BaPdCl4 in Pbcn, (010) surface, 18.6 Å film
functional: DFT (r2SCAN)
ionization potential (IP): 5.84 eV

hexagonal Sb2Si3S9 in #176
functional: hybrid DFT (HSE06)
formation energy from the elements: -0.44 eV per atom

tetragonal V5Ru2Fe in #139, (100) facet, 8.3 Å film
functional: SevenNet-0 (machine-learned potential)
surface formation energy: 2.42 J m⁻²

RbCrVCl6, (11-20) film, about 9 Å thick
functional: hybrid DFT (HSE06)
theoretical bandgap energy: 0.45 eV

monoclinic Y4RuIr in #15, point defect Au_Ir, 1 in 4
functional: DFT (r2SCAN)
energy of substitution: 0.34 eV

Pb3SnO6 in R-3, (11-20) surface, 8.9 Å film
functional: HSEsol
remark: doubtful: the cells may differ in a second way, such as a distortion that only some of them made, so their differences needn't come from the stated change
theoretical lowest direct band-gap energy E_dir: 2.228 eV

monoclinic Hf2CuGe2 in #12, (010) facet, 3.8 Å film
functional: DFT-PBEsol
work function: 4.44 eV

triclinic Fe4As3PSe4 in #1
functional: hybrid DFT (HSE06)
average nearest-neighbor distance around As (CN = 4): 2.396 Å

rhombohedral ordered BaS0.25Se0.75 in #166, point defect V_Se (q = 0) (site 2 of 2), 32-atom cell
functional: DFT (r2SCAN)
remark: doubtful: the moment doesn't fit the electron count, so bands are partly filled on this k-mesh
net spin magnetisation per cell: 0.864 Bohr magnetons
largest atomic spin magnetic moment: 0.021 Bohr magnetons

tetragonal La3Fe2B2N3 in #139, (100) facet, 7.3 Å film
functional: DFT (LDA)
near-Fermi-level density of states (DOS, window half-width ≈ 0.2 eV): 0.472 states/eV per atom
spin polarization ratio near the Fermi energy: -9.75 %
largest atomic spin magnetic moment: 2.577 Bohr magnetons

trigonal GeBiTe3 in #162
functional: PET-MAD-S 1.6+D3(BJ) (machine-learned potential)
G_Hill: 13.27 GPa
Young's modulus (Voigt–Reuss–Hill average): 33.68 GPa
C11: 57.85 GPa
C12: 18.61 GPa
C13: 13.42 GPa
C33: 27.77 GPa

hexagonal Hf6ZnSn2 in #189, (10-10) facet, 19.8 Å film
functional: DFT-PBEsol
work function: 4.10 eV

LaSc2BiO6 in Pmm2, Sb substituting for Bi, 1 in 4
functional: vdW-DF3-opt1
energy of substitution: -0.10 eV

orthorhombic Ca3In3Sn2 in #63, (110) facet, 8.7 Å film
functional: hybrid DFT (HSE06)
near-Fermi-level density of states (DOS, window half-width ≈ 0.2 eV): 0.525 states/eV per atom

Zn4S3Te in Amm2, As substituting for Te, 1 in 4
functional: hybrid DFT (HSE06)
theoretical maximum gap around the Fermi energy: 1.273 eV

FeN2 in Pnnm
functional: MS1
remark: doubtful: it includes the strain energy of another functional's geometry
formation energy from the elements: 0.18 eV per atom